First-principles data

Within PBEsol, a (1-11)-oriented surface of ScTi5N4 in P-1 is found to have an E_vac − E_F of 3.63 eV. A (001)-oriented surface of Sc4SeS4 in I4/m was studied in r2SCAN (remark: on (001), O next to Sc, H to Se), where its r2SCAN H2O(g) dissociative chemisorption barrier equals 0.30 eV, its kinetic barrier to dissociation of surface-bound H2O with the r2SCAN meta-GGA equals 1.13 eV, its r2SCAN transition-state energy for H2O dissociation equals 0.3 eV and its r2SCAN dissociative adsorption energy of H2O (adjacent fragments) equals 0.17 eV. Within r²SCAN+rVV10, CsY30N30 in C2/m is found to have a bulk modulus K of 152 GPa. Within r2SCAN, Ni2Si3 in P63/mmc is found to have a density ρ of 5.22 g/cm3, an E_compound − E_competing phases of 14 meV per atom, a cohesive energy per atom of 5.04 eV/atom and a DOS at the Fermi level of 0.27 per eV per atom. AuHg2 in P63/mmc was studied in r²SCAN+rVV10, where its formation energy from the elements equals 0.09 eV/atom. Within r2SCAN, Mg4Ti15ReN20 in P4/m is found to have a net magnetic moment μ of 0.00 μB per atom. Within r2SCAN, UZrN2 in R-3m is found to have a cell volume per atom of 13.3 Å³/atom. ThScCu4 in F-43m was studied in r2SCAN, where its net magnetic moment μ equals 0.00 μB per atom. Y4Bi3Sb in Pm-3m was studied in r²SCAN+rVV10, where its cell volume per atom equals 30.8 Å³/atom. AcNb3O9 in Pna21 was studied in r2SCAN, where its cell volume per atom equals 12.5 Å³/atom. Within r2SCAN, Mo3GaSi5 in Pnma is found to have a formation energy from the elements of -0.37 eV/atom. Sr8B7O2N11S4 in C2 was studied in r²SCAN+rVV10, with faces that a learned potential relaxed and DFT didn't, where its formation energy of a 5 nm nanoparticle from MLIP-relaxed slabs (no DFT relaxation) equals -1.569 eV/atom. The (001) surface of Cd2RuCl6 in C2/m was studied in r²SCAN+rVV10, where its surface energy per unit area equals 0.11 J m-2. NaSn2F5 in P42/nbc was studied in r2SCAN, where its bulk modulus K equals 23 GPa. The (10-1) surface of Mg4TiTaN6 in C2 was studied in r2SCAN, where its E_vac − E_F equals 4.86 eV. A (011)-oriented surface of MnP-type RhSb (sites: 1) was studied in RPA, on RPBE's structures, where its RPA adsorption energy of O equals 1.54 eV, its adsorption energy of OH in the random phase approximation equals 0.46 eV and its RPA adsorption energy of O relative to that of OH equals 1.07 eV. Within r2SCAN, LaNiCu in Pnma is found to have a density ρ of 7.77 g/cm3, an E_compound − E_competing phases of 34 meV per atom, a cohesive energy per atom of 4.36 eV/atom and a DOS at the Fermi level of 0.55 per eV per atom. Within r2SCAN, the (001) surface of CaNi2Ga in Pmma (no spin) is found to have an E_vac − E_F of 3.26 eV. Within r2SCAN, HfZr2Ge in P42/n is found to have a modulus of rigidity of 62 GPa and an elastic modulus of 158 GPa. A (110)-oriented surface of BaZnS2 in C2/c was studied in r²SCAN+rVV10, where its surface energy per unit area equals 0.52 J m-2. A (100)-oriented surface of ScInAl2O6 in P2/m was studied in the study of adsorption in HSE06+D4 (starting from r²SCAN's structures), where its energy change on fluorine adsorption using the HSE06 hybrid functional with Grimme's D4 dispersion equals 1.66 eV. Zn16Ge15BiSb31Po in P1 was studied in HSEsol, where its cell volume per atom equals 28.3 Å³/atom. Within the study of a defect (r²SCAN, against HSE06's band edges), the H(i) defect in YCu2ScTe2Se2 in P3m1 is found to have a defect formation enthalpy at mid-gap E_F under the growth conditions most favourable to the defect of 1.24 eV. BaMgSi in P4/nmm was studied in optB86b-vdW, where its density ρ equals 3.80 g/cm3, its E_compound − E_competing phases equals -85 meV per atom and its DOS at the Fermi level equals 0.11 per eV per atom. In the lab, it shows a density of 3.81 g/cm³ (anti-PbFCl type, directly measured density).